Computed values

Calculations on gaseous YCl3(PMe3)⁺ (doublet, cation of: trichloro(trimethylphosphine)yttrium) with ωB97X-D3(BJ) yield a q_Hirshfeld(Y) of 0.86 e, a partial charge per Cl atom (Hirshfeld) of -0.22 e, a Hirshfeld q(PMe3) of 0.82 e, a Hirshfeld atomic spin population of yttrium of 0.05, a spin population (Hirshfeld) of each chlorine atom of 0.06 and a Hirshfeld spin population on the PMe3 ligand of 0.78.
Calculations on gaseous YCl2(OtBu)⁻ (doublet, anion of: (tert-butoxo)dichloroyttrium) with ωB97X-D3(BJ) yield a q_Hirshfeld(Y) of 0.20 e, a partial charge per Cl atom (Hirshfeld) of -0.41 e, an OtBu Hirshfeld charge of -0.38 e, a Hirshfeld atomic spin population of yttrium of 0.93, a spin population (Hirshfeld) of each chlorine atom of 0.02 and a Hirshfeld spin population on the tert-butoxide ligand of 0.03.
Calculations on gaseous YEt2(NH2)⁻ (doublet, rearranged, anion of: amidodiethylyttrium) with ωB97X-D3(BJ) yield a q_Hirshfeld(Y) of 0.18 e and a Hirshfeld atomic spin population of yttrium of 0.91.